First-principles data

Task: estimate the DD-RSH-CAM result for substitutional Rh on the Be site in alpha-BeO (remark: a further charge may be stable).
Answer: lowest charge state that is stable -3 e

Q: What does DD-RSH-CAM give for substitutional C on the Se site in Zn4SeS3 (No. 215) (atomically ordered alloy) (remark: a further charge may be stable)?
A: The lowest charge state that is stable is -2 e.

Q: What does HSE06 give for substitutional W on the Bi site in alpha-Bi2Te3 (remark: a further charge may be stable; this method missed its lab check)?
A: The lowest charge state that is stable is 0.00 e.

Task: estimate the HSE06 result for substitutional Mo on the Nb site in B-Nb2O5 (No. 15).
Answer: lowest charge state that is stable -2 e